First-principles data

- 3-hexyne adsorbed on α-cristobalite SiO2(101) with 4.9 single silanols per nm², associative (non-dissociative) adsorption at 0.61 nm⁻²: r2SCAN+rVV10 d_min(C_ads···H_surf), nonbonded 2.12 Å